First-principles data

Task: estimate the HSE06@PBE result for GeHf2O8Sn [Immm, No. 71] (ε_[100] = -1.2%, uniaxial).
Answer: calculated smallest direct gap 3.904 eV

Q: What does GLLB-SC give for S2Sn [I4/m, No. 87] (ε_[001] = +1.5%, uniaxial)?
A: The calculated smallest direct gap is 1.197 eV.
In the lab, unstrained S2Sn (CdI2 type (C6), P-3m1) shows a smallest direct gap of 2.88 eV (direct transition, optical absorption).

Q: What does DFT (LDA) give for Te-I ((0001) plane strained biaxially by +2.4%) (remark: doubtful: the gap is so narrow that the bands may be crossed or inverted)?
A: The calculated smallest direct gap is 0.114 eV.
Experiment gives unstrained Te (P3121) a band gap of 0.33 eV (0 K, direct).

Task: estimate the DFT-PBE result for GeN8PbSi4 [Pm, No. 6].
Answer: calculated smallest direct gap 1.560 eV

Task: estimate the DFT-HSE06 result for HgCd3S2Se2 [P3m1] (+1% biaxial strain in the (0001) plane).
Answer: calculated smallest direct gap 0.879 eV

Task: estimate the PBE0 result for 2H-Te2W ((0001) plane strained biaxially by -1.5%).
Answer: calculated smallest direct gap 2.340 eV

Q: What does DFT-PBEsol give for GeO4Si [C2, No. 5] (at a pressure of 6 GPa)?
A: The calculated smallest direct gap is 4.349 eV.

Q: What does DFT-PBE give for InN2Sc [P4/mmm, No. 123] (ε_[110] = -3%, uniaxial)?
A: The calculated smallest direct gap is 1.028 eV.